Computed values

amorphous In-Zn oxide (In:Zn = 2:1), O atom (bonded to 3 In and 1 Zn; 2.84 Å from the defect) at interstitial H (charge -1; as H on metal; nearest metals In at 1.9 Å, In at 2.0 Å, Zn at 2.9 Å, In at 3.1 Å and In at 3.1 Å) by LAK on r2SCAN geometries (remark: such values missed their lab check; a learned potential made the glass; usually not the lowest form at this charge) -> ¹⁷O C_Q -3.06 MHz
amorphous InGaZnO4 slab bearing 6.9 OH per square nanometer of surface, band of the Al-O stretch of O bonded to Al, In and Zn (mixed with the skeletal bend at Al bonded to Cl and three O; Zn-O stretch of O bonded to Al, In and Zn; the lower in wavenumber of 2 such; one mode per cell) at the reacting site after the step O-H* + O-AlCl2* → (O)2AlCl* + HCl (earlier: AlCl3 monomer binds at O-H and loses Cl as HCl), slab model with a cell area of 1.2 nm² by DFT-PBEsol (remark: one small patch, and a learned potential made the glass; other bonds also changed, which the equation doesn't show; the product may have lower forms) -> mean bond distance of the stretching bonds 1.807 angstrom
amorphous oxide with a metal composition of In:Ga:Zn = 1:4:1, O atom (neighbours Ga at 1.84 Å (which has 4 O), Ga at 1.87 Å (4 O), Ga at 2.04 Å (6 O)), melt-quench model no. 3, without defects by DFT-r2SCAN (remark: not checked against measurements; a learned potential made the glass) -> O 1s binding energy shift in the initial-state approximation, relative to the O mean in the pristine film -0.09 eV
amorphous oxide with a metal composition of In:Ga:Zn = 4:1:1, In atom (with a share of the trapped electrons; neighbours O at 2.19, 2.21, 2.24, 2.30 and 2.42 Å; nearest metal In at 2.86 Å; 2.58 Å from the defect) at an O vacancy holding one H (charge -1; as H on metal; the missing O was bonded to 3 In; nearest metals In at 1.4 Å, In at 2.2 Å, In at 2.6 Å, In at 3.6 Å and Ga at 3.8 Å) by HSE06 ΔSCF on r2SCAN geometries (remark: not checked against measurements; a learned potential made the glass; metals trap two of the electrons, and in HSE06 such forms are almost never as stable as charge +1; includes a lasting rearrangement of the glass; without the cell's charged background, about 0.2 eV higher per unit of positive charge) -> E_B(In 3d) − ⟨E_B(In 3d, defect-free film)⟩ -0.25 eV
interstitial Ti impurity in hydrogenated silicon nitride dielectric (amorphous SiN:H, [H] = 20 at.%), charge q = +1, average of all cells by r2SCAN+rVV10 on r2SCAN geometries (remark: not checked against measurements; the glass is a bond-switching model; charge or spin leaves the guest in some cells; a lower path may be missing) -> barrier for 10 Å migration out of its deepest site 3.46 eV
a-GaZnO (Ga:Zn = 1:5), Zn atom (bonded to 3 O and 1 H; to 4 O without the defect; 1.79 Å from the defect) at an O vacancy holding one H (charge +1; as H on metal; the missing O was bonded to 5 Zn; nearest metals Zn at 1.9 Å, Zn at 2.3 Å, Zn at 2.3 Å, Zn at 2.4 Å and Zn at 2.7 Å) by DFT-r2SCAN (remark: such values missed their lab check; a learned potential made the glass) -> ⁶⁷Zn quadrupolar coupling constant C_Q 25.7 MHz, η (EFG) 0.28
amorphous oxide with a metal composition of In:Ga:Zn = 1:2:1, O atom (bonded to 2 In, 1 Ga and 1 Zn at 1.99 to 2.29 Å), melt-quench model no. 7, without defects by r2SCAN with semicore states (remark: such values missed their lab check; a learned potential made the glass) -> ¹⁷O C_Q -2.67 MHz
Hf0.5Zr0.5O2:Sc,Cl (antipolar Pbca, Sc = 6.25% of cations, Cl = 3.12% of anions), zero external stress, random alloy modelled by one Hf15Zr15Sc2O62Cl2 SQS by DFT-PBEsol (remark: not checked against measurements) -> energy relative to the polar orthorhombic Pca2_1 phase -15.7 meV per formula unit
aqueous reaction of water with the GeS2 model cluster GeH2(OH)-SGeH3 that breaks the Ge–S bond, in neat water with 3 additional explicit waters, associative route by PBE0-D3(BJ)/SMD//B3LYP-D4 (remark: this method missed its lab check; in ωB97M-V/SMD it lies below a neighboring minimum, so is no barrier from that side) -> ΔG‡(TS1) relative to separated reactants (Ge–O formation + 2 H transfers, 25 °C) 75.9 kJ/mol
isolated Bi adatom at the A-type step (square microfacet) of Pd(111) by transition-state theory on r2SCAN+rVV10 with PBEsol's prefactor (remark: this method missed its lab check on barriers; the slab's magnetism may be an artefact) -> hop frequency per pathway along the bottom of the step at 25 °C 470000 s⁻¹, hop frequency per pathway along the bottom of the step at 100 °C 1e+07 s⁻¹, hop frequency per pathway along the bottom of the step at 250 °C 3.3e+08 s⁻¹, hop frequency per pathway along the bottom of the step at 400 °C 2.3e+09 s⁻¹
HfB2 in P6/mmm, H at a vacancy trap on the Hf sublattice, H coordinated by 1 B by r2SCAN+rVV10 on rescaled r2SCAN geometries (remark: not checked against measurements) -> binding energy E_b between the vacancy and the H interstitial (zero-point vibrations omitted, positive if binding is favourable) 1.25 eV, trapping energy of interstitial hydrogen at the vacancy (positive if trapping is favourable, including r2SCAN zero-point energy) 1.29 eV
sapphire (Al2O3), Mo-on-Al substitution, charge 0, spin 3/2, about C3 symmetry, nucleus: Mo with 6 O at 2.03 to 2.08 Å, part of the defect and with the most spin by PBEsol on HSE06 geometries (remark: not checked against measurements) -> ⁹⁵Mo nuclear quadrupole coupling constant -0.55 MHz
amorphous oxide with a metal composition of In:Ga:Zn = 5:1:3, O atom (bonded to 3 In; 3.80 Å from the defect) at an O vacancy with one H 3.0 Å away (charge -1; as H on metal; the missing O was bonded to 1 Ga and 2 Zn; the metals nearest to the vacant site are Ga at 1.6 Å, Zn at 1.7 Å, Zn at 2.0 Å, Zn at 3.0 Å and Zn at 3.2 Å) by LAK on r2SCAN geometries (remark: such values missed their lab check; a learned potential made the glass; it may ionize in a larger cell; metals trap two of the electrons, and in HSE06 such forms are almost never as stable as charge +1) -> ¹⁷O C_Q 4.56 MHz
amorphous Ga-Zn oxide (Ga:Zn = 5:1), Ga atom (bonded to 4 O; 3.22 Å from the defect) at an O vacancy (charge 0; the missing O was bonded to 3 Ga; nearest metals Ga at 1.3 Å, Ga at 1.4 Å, Ga at 3.0 Å, Ga at 3.2 Å and Ga at 3.5 Å) by DFT-r2SCAN (remark: such values missed their lab check; a learned potential made the glass; includes a lasting rearrangement of the glass) -> C_Q (e²qQ/h) of ⁷¹Ga 13.1 MHz, η (EFG) 0.36
(100) surface of β-ZrF4, ligand transfer F* + HCOOH → HCOO* + HF, which hands HCOO to a top Zr atom (originally bonded to 6 F), in-plane supercell area: 1.54 nm2 by r2SCAN+rVV10 (remark: the product has a lower form) -> zero-point correction to ΔE_r, non-interacting reactants to non-interacting products -0.09 eV
first transition state in the aqueous cleavage of the Sn-N bond of Sn(OH)3-NHSn(OH)3 (a cluster model of the oxidised surface of a nitride of Sn) by F⁻, 3 further explicit waters, etchant at 1 mol/L, a path on which the metal first binds the new group; at this point: Sn-F forms and H transfer by ωB97M-V/SMD//B3LYP-D4 -> Wiberg bond index of the Sn–N bond to the leaving group 0.48, IAO charge on the central Sn atom 1.92 e, IAO charge on the leaving N -0.95 e, forming-bond Sn–F Wiberg index 0.06